Simulation summary

Q: What does hybrid DFT (HSE06) give for C substituting for N (next to 3 Ga and 1 In) in InGa3N3As (Cm) (1 in 12) (remark: doubtful: it includes the strain energy of another functional's geometry)?
A: The substitution energy is 1.91 eV.

Task: estimate the DFT (r2SCAN) result for neutral Nb on the Al site in aluminum orthoniobate (P2/c, no. 13) (simulation box of 48 atoms) (remark: doubtful).
Answer: largest spin moment on one atom 0.623 μB

Task: estimate the DFT-PBEsol result for the SnAuBa(11-20) surface (P6_3/mmc, no. 194) (4.7 Å thick film).
Answer: surface energy 0.68 J/m2

Task: estimate the r²SCAN+rVV10 result for the PbCoO6At(11-20) surface (P312, no. 149) (7.8 Å thick film) (remark: doubtful: it includes the strain energy of another functional's geometry).
Answer: surface energy 0.86 J/m2

Task: estimate the hybrid DFT (HSE06) result for the Fe3Ta2La(110) surface (P4/mmm, no. 123) (8.6 Å thick film).
Answer: calculated band gap 0.00 eV

Q: What does hybrid DFT (HSE06) give for the Al3ZnSc2(10-10) surface (P6_3/mmc, no. 194) (13.8 Å thick film) (remark: doubtful: it includes the strain energy of another functional's geometry)?
A: The surface energy is 1.40 J/m2.

Task: estimate the hybrid DFT (HSE06) result for Ag substituting for Cu (site 2 of 2) in Cu3Al (Pmmn) (1 in 24).
Answer: substitution energy 0.48 eV

Q: What does DFT (r2SCAN) give for Hg2CdSTe2 (Cmc2_1, no. 36)?
A: The formation energy is -0.35 eV/atom.

Task: estimate the DFT (r2SCAN) result for the InAg2Au3(001) surface (P2/m, no. 10) (6.4 Å thick film) (remark: doubtful: the k-mesh, or the interpolation on it, may be too coarse).
Answer: density of states within about 0.2 eV of the Fermi level 0.358 states/eV per atom

Task: estimate the hybrid DFT (HSE06) result for Ge substituting for Al in Co2FeAl (Fm-3m) (1 in 8).
Answer: net spin moment of the cell 41.02 μB and largest spin moment on one atom 3.184 μB

Task: estimate the hybrid DFT (HSE06) result for the Ba2O(100) surface (P4/nmm, no. 129) (5.1 Å thick film).
Answer: calculated band gap 0.00 eV

Q: What does DFT-PBEsol give for neutral Zn on the Ca site in Zn4AgCa2Ge3 (P-4m2, no. 115) (simulation box of 30 atoms)?
A: The density of states within about 0.4 eV of the Fermi level is 0.257 states/eV per atom.

Task: estimate the DFT (r2SCAN) result for BaPbSrCaTe4 (P2/m).
Answer: density 5.429 g/cm³, mean distance to the nearest neighbour 3.318 Å, lattice constant a 8.185 Å, lattice constant b 4.733 Å, lattice constant c 8.226 Å and β of the conventional cell 109.4 °

Q: What does PET-OMAD-S (machine-learned potential) give for Zn2PdAg3Si4 (C2, no. 5)?
A: The elastic Debye temperature is 260.0 K.

Q: What does HSE12 give for ScGeTaO6 (P4_2nm, no. 102)?
A: The calculated widest gap near the Fermi level is 4.532 eV and the calculated gap between filled and empty levels is 4.532 eV.

Q: What does hybrid DFT (HSE06) give for the (0001) surface of Ba3RuN3 (P63/m) (8.2 Å film)?
A: The calculated band gap is 0.00 eV.